Calculated properties

compound & space group & system & functional & remark & result \\
\hline
Zr-Ir-Au compound ZrIr2Au & P4/mmm, #123 & under uniaxial strain of +2% in the [001] direction, other dimensions fixed & r²SCAN & - & density of states N(E) averaged over approximately EF ± 0.2 eV 0.775 states/eV per atom; Fermi velocity averaged over the Fermi surface 3.288 10⁵ m/s; uniaxial stress σ (positive in tension) 6.838 GPa \\
terbium copper carbide TbCuC2 & Amm2, #38 & - & PBEsol & - & density of states N(E) averaged over approximately EF ± 0.2 eV 1.841 states/eV per atom; Fermi velocity averaged over the Fermi surface 0.838 10⁵ m/s; DOS spin polarization near EF -88.11 %; largest local magnetic moment (spin contribution) 5.819 Bohr magnetons \\
Ba2PtPdPb4 & Amm2 & - & PBEsol & - & density of states N(E) averaged over approximately EF ± 0.2 eV 0.388 states/eV per atom \\
Nb-Mo-Co-Cu compound Nb3MoCo2Cu2 & P4mm, #99 & - & r²SCAN & - & density of states N(E) averaged over approximately EF ± 0.2 eV 0.960 states/eV per atom \\
YMnCuSb2 & I-4m2 & - & WC & not the ground state & density of states N(E) averaged over approximately EF ± 0.2 eV 0.756 states/eV per atom; DOS spin polarization near EF -48.93 %; largest local magnetic moment (spin contribution) 3.116 Bohr magnetons; MCA energy (positive for easy-axis anisotropy) -0.167 meV/atom; MAE density (easy axis if positive) -1.293 MJ/m³; μ_orb of the most magnetic element 0.042 Bohr magnetons \\
tetragonal WB & - & biaxially strained by +0.5% in the (110) plane & r²SCAN & - & density of states N(E) averaged over approximately EF ± 0.2 eV 0.284 states/eV per atom; energy relative to the unstrained structure 1.190 meV/atom; mean in-plane normal stress in the tension-positive convention 3.745 GPa \\
magnesium zirconium nitride MgZr4N5 & Immm, #71 & biaxially strained by -1.5% in the (001) plane & BEEF-vdW & - & density of states N(E) averaged over approximately EF ± 0.2 eV 0.251 states/eV per atom; energy relative to the unstrained structure 8.522 meV/atom; mean in-plane normal stress in the tension-positive convention -7.571 GPa \\
Au-Al compound Au5Al & P4/mmm, #123 & biaxially strained by -0.8% in the (001) plane & r²SCAN & - & density of states N(E) averaged over approximately EF ± 0.2 eV 0.268 states/eV per atom; mean in-plane normal stress in the tension-positive convention -0.991 GPa \\